Computed values

According to r2SCAN+rVV10, the ligand transfer F* + AlCl(CH3)2 → CH3* + AlFCl(CH3), which hands CH3 to a top Sc atom (originally bonded to 5 F; already with 2 CH3 in place of as many F) on ScF3(100) at its fivefold site (1.62 nm² cell) (remark: not checked against measurements) has an adsorption energy before reaction (negative if bound) of -2.48 eV.
According to r2SCAN+rVV10, the etch step NF3(g) → F (on 1 C) + NF2 (near the surface, with no covalent bond to it) (NF3 breaking its N-F bond) on bare diamond(100) surface in its (2×1) symmetric-dimer reconstruction (1.01 nm² supercell) (remark: not checked against measurements; r2SCAN+rVV10's magnetism here may be an artefact) has an adsorption energy before reaction (negative if bound) of -0.20 eV.
According to rev-vdW-DF2//r2SCAN+rVV10, the etch step XeF2(g) → 2 F (each on 1 Ge) + Xe (near the surface, with no covalent bond to it) (XeF2 breaking its Xe-F bond) on bare Ge(111), with adatoms and rest atoms (2×2) (1.66 nm² cell) (remark: not checked against measurements) has an adsorption energy before reaction (negative if bound) of -0.37 eV and a reaction energy (from the separated reactants to the product) of -4.70 eV.
At the HSE06-D3(BJ)//r2SCAN+rVV10 level, the reaction SiH3CH3(g) → SiH3* + CH3* (dissociative adsorption; SiH3 goes to the Sn atom and CH3 to the Ge atom) at the two atoms of one dimer (bare Ge and bare Sn) on 2×1-reconstructed Ge(001), otherwise H-terminated (surface cell area 2.56 nm²) (remark: not checked against measurements) shows an adsorption energy before reaction (negative if bound) of -0.63 eV and a reaction energy (from the separated reactants to the product, at the best site found) of -1.41 eV.
According to r2SCAN+rVV10, the reaction O-AlMeCl* + O3 → O-AlCl(OOOMe)* (oxidant's insertion; following O-H* + AlMe2Cl → O-AlMeCl* + CH4; the grafted Al is bonded to one O and one OH of the surface) on alpha-cristobalite SiO2 (101) surface, single silanol coverage 4.9 /nm² (surface cell area 1.63 nm²) (remark: not checked against measurements) has an adsorption energy before reaction (negative if bound) of -0.32 eV and a reaction energy (from the separated reactants to the product) of -3.53 eV.
At the ωB97M-V//r2SCAN+rVV10 level, the ligand transfer F* + BCl3 → Cl* + BFCl2, which hands Cl to a top Hf atom (originally bonded to 6 F) on amorphous HfOF2 (1.39 nm² cell) (remark: not checked against measurements; one site of one small amorphous model) shows an adsorption energy before reaction (negative if bound) of -0.72 eV, a reaction energy (from the separated reactants to the separated products) of -0.36 eV, a reaction energy (from the separated reactants to the adsorbed products, before desorption) of -0.72 eV and a desorption energy of the gaseous product of 0.35 eV.
At the r2SCAN+rVV10 level, the etch step (*Si)2(*SiH)Si• + HCl(g) → (*Si)2(*SiH)SiCl + H(g) (the dangling bond taking Cl from HCl) on H-terminated Si(100)-(2×1) (one H per dimer atom) (1.18 nm² supercell) (remark: not checked against measurements) shows an adsorption energy before reaction (negative if bound) of -0.23 eV, a reaction energy (from the separated reactants to the separated products) of 0.31 eV, a reaction energy (from the separated reactants to the adsorbed products, before desorption) of 0.29 eV and a desorption energy of the gaseous product of 0.02 eV.
According to RPBE//r2SCAN+rVV10, the ligand transfer F* + B(OCH3)3 → OCH3* + BF(OCH3)2, which hands OCH3 to a top Zn atom (originally bonded to 4 F and 1 O) on surface-fluorinated wurtzite ZnO(10-10), θ(F) = 11.9 nm⁻² (surface unit cell of 1.34 nm²) (remark: not checked against measurements; the surface is metastable, as it has a lower form) has an adsorption energy before reaction (negative if bound) of 0.64 eV, a reaction energy (from the separated reactants to the separated products) of -0.04 eV, a reaction energy (from the separated reactants to the adsorbed products, before desorption) of 1.26 eV and a desorption energy of the gaseous product of -1.30 eV.
According to HSE06-D3(BJ)//r2SCAN+rVV10 with a CCSD(T) cluster correction, the etch step (*N)3SiF + HF(g) → (*N)2SiF2 + *NH (HF breaking the Si-N back bond) on (10-10) surface of β-Si3N4 terminated by NH2 (4.5 nm⁻²) and NH (4.5 nm⁻²) (1.32 nm² supercell) (remark: not checked against measurements) has an adsorption energy before reaction (negative if bound) of -0.89 eV and a reaction energy (from the separated reactants to the product) of -0.31 eV.
According to RPBE//r2SCAN+rVV10, the ligand transfer O* + Hacnac → O-H* + acnac* (acnac = 4-iminopent-2-en-2-olate), which hands acnac to a top Ti atom (originally bonded to 5 O) on TiO2 (rutile, P4₂/mnm, clean (110) surface) (surface unit cell of 1.15 nm²) (remark: not checked against measurements; sensitive to the slab's thickness) has an adsorption energy before reaction (negative if bound) of -0.11 eV and a reaction energy (from the separated reactants to the product) of 0.31 eV.
According to r2SCAN+rVV10, the etch step Br2(g) → Br (on 1 C and 1 Si) + Br (on 1 Si) (Br2 breaking its Br-Br bond) on unpassivated 4H-SiC(11-20) (surface unit cell of 1.07 nm²) (remark: not checked against measurements) has an adsorption energy before reaction (negative if bound) of -1.41 eV, a reaction energy (from the separated reactants to the product) of -2.17 eV and an energy of the same dissociation (from the separated reactants to its lowest product found, which may be bonded otherwise than in the equation) of -3.24 eV.
According to HSE06-D3(BJ)//r2SCAN+rVV10, the etch step CH3Cl(g) → CH3 (on 1 O) + Cl (on 2 Zr) (CH3Cl breaking its C-Cl bond) on bare monoclinic ZrO2(001) (1.07 nm² cell) (remark: not checked against measurements; the surface is metastable, as it has a lower form) has an adsorption energy before reaction (negative if bound) of -0.87 eV and a reaction energy (from the separated reactants to the product) of -2.11 eV.
According to r2SCAN+rVV10, the etch step CF3I(g) → CF3 (on 1 S) + I (on 1 Zn) (CF3I breaking its C-I bond) on bare ZnS(110) of the F4̄3m zinc-blende polymorph (surface unit cell of 1.22 nm²) (remark: not checked against measurements) has an adsorption energy before reaction (negative if bound) of -0.58 eV and a reaction energy (from the separated reactants to the product) of -1.00 eV.
According to RPBE//r2SCAN+rVV10, the etch step CH3F(g) → CH3 (on 1 As) + F (on 1 Ga) (CH3F breaking its C-F bond) on bare GaAs(110) (1.35 nm² cell) (remark: not checked against measurements) has an adsorption energy before reaction (negative if bound) of 0.06 eV and a reaction energy (from the separated reactants to the product) of -0.87 eV.
At the r2SCAN+rVV10 level, the ligand transfer F* + SiHCl(CH3)2 → H* + SiFCl(CH3)2, which hands H to a top Hf atom (originally bonded to 5 F and 3 O) on fluorinated monoclinic HfO2(-111), with 18.3 F per nm² (1.31 nm² cell) (remark: not checked against measurements; the starting site has a lower form; the surface is metastable, as it has a lower form) shows an adsorption energy before reaction (negative if bound) of -0.65 eV, a reaction energy (from the separated reactants to the adsorbed products, before desorption) of 0.24 eV and a reaction energy (from the separated reactants to the separated products, in the surface's lowest form found) of 0.44 eV.
According to r2SCAN+rVV10, the ligand transfer Cl* + Hacac → acac* + HCl, which hands acac to the added Co atom (originally bonded to 4 Cl) on CoCl2(10-14) with one added CoCl2 unit (1.49 nm² cell) (remark: not checked against measurements) has an adsorption energy before reaction (negative if bound) of -1.55 eV, a reaction energy (from the separated reactants to the separated products) of -0.78 eV, a reaction energy (from the separated reactants to the adsorbed products, before desorption) of -1.09 eV and a desorption energy of the gaseous product of 0.31 eV.
At the HSE06-D3(BJ)//r2SCAN+rVV10 level, the reaction In(CH3)3(g) → In(CH3)2* + CH3* (dissociative adsorption; In(CH3)2 goes to the As atom and CH3 to the In atom) at a threefold atom at the trench's edge and the dimer atom that it bears (bare In and bare As) on clean InAs(001) β2(2×4) (surface cell area 2.96 nm²) (remark: not checked against measurements) shows an adsorption energy before reaction (negative if bound) of -0.95 eV and a reaction energy (from the separated reactants to the product) of -1.49 eV.
At the r2SCAN+rVV10 level, the reaction O-SnCl3* + H2O → O-SnCl2(OH)* + HCl (co-reactant's ligand exchange; following O-H* + SnCl4 → O-SnCl3* + HCl; the grafted Sn is bonded to one O and one OH of the surface) on hydroxylated rutile SnO2(110) with 4.7 terminal OH and 4.7 bridging OH per nm² (surface cell area 1.29 nm²) (remark: not checked against measurements; sensitive to the slab's thickness) shows an adsorption energy before reaction (negative if bound) of -0.80 eV, a reaction energy (from the separated reactants to the separated products) of 0.51 eV, a reaction energy (from the separated reactants to the separated products, at the best site found) of 0.30 eV, a reaction energy (from the separated reactants to the adsorbed products, before desorption) of 0.11 eV and a desorption energy of the gaseous product of 0.40 eV.
At the r2SCAN+rVV10 level, the reaction BH3 → BH2* + H* (dissociative adsorption) on bare Al(111) facet (surface cell area 1.10 nm²) (remark: not checked against measurements) shows an adsorption energy before reaction (negative if bound) of -1.60 eV and a reaction energy (from the separated reactants to the product) of -0.74 eV.
According to ωB97M-V//r2SCAN+rVV10, the ligand transfer F* + GaCl3 → Cl* + GaFCl2, which hands Cl to a top Zr atom (originally bonded to 6 F) on β-ZrF4 (-111) surface (surface unit cell of 1.80 nm²) (remark: not checked against measurements) has an adsorption energy before reaction (negative if bound) of -1.16 eV, a reaction energy (from the separated reactants to the separated products) of 0.66 eV, a reaction energy (from the separated reactants to the adsorbed products, before desorption) of -0.61 eV and a desorption energy of the gaseous product of 1.27 eV.
According to rev-vdW-DF2//r2SCAN+rVV10, the reaction O-H* + Zr(NEtMe)4 → O-Zr(NEtMe)3* + HNEtMe (first ligand exchange) on hydroxyl-covered (0001) face of hexagonal La2O3 with an areal density of 10.0 OH nm⁻² (surface cell area 1.20 nm²) (remark: not checked against measurements) has an adsorption energy before reaction (negative if bound) of -1.54 eV, a reaction energy (from the separated reactants to the separated products) of -2.03 eV, a reaction energy (from the separated reactants to the separated products, at the best site found) of -2.20 eV and a reaction energy (from the separated reactants to the adsorbed products, before desorption) of -1.76 eV.
According to RPBE//r2SCAN+rVV10, the etch step *AlF2 + HF(g) → *AlF2-F + H (on 1 O), where F is shared with Al (HF splitting its H-F bond; once the site has reacted with 2 HF) on adsorbate-free (1-102) surface of alpha-phase Al2O3 (1.22 nm² supercell) (remark: not checked against measurements) has an adsorption energy before reaction (negative if bound) of -0.41 eV, a reaction energy (from the separated reactants to the product) of -1.11 eV and an energy of the same dissociation (from the separated reactants to its lowest product found, which may be bonded otherwise than in the equation) of -1.34 eV.
According to RPBE//r2SCAN+rVV10, the etch step H(g) → H (on the site's neighbour Si), with the surface's Ge-Si parted (the first reaction of H• near the Ge-Si back bond of (*Si)2(*SiCl)GeCl) on Cl/Si0.5Ge0.5(100)-(2×1) at a coverage of one Cl on each dimer atom (near the site: one Si that starts bonded to Si at 2.34, Ge at 2.39, Ge at 2.40 and Ge at 2.40 Å, 1.22 nm² cell) (remark: not checked against measurements; one random arrangement of the alloy) has an adsorption energy before reaction (negative if bound) of 0.06 eV and a reaction energy (from the separated reactants to the product) of -1.06 eV.
According to RPBE//r2SCAN+rVV10, the reaction GeH4(g) → GeH3* + H* (dissociative adsorption; GeH3 goes to the In atom and H to the P atom) at the two atoms of one dimer (bare In and bare P) on clean InP(001) (2×4) surface reconstructed with mixed dimers (2.77 nm² surface cell) (remark: not checked against measurements) has an adsorption energy before reaction (negative if bound) of 0.11 eV and a reaction energy (from the separated reactants to the product) of -0.54 eV.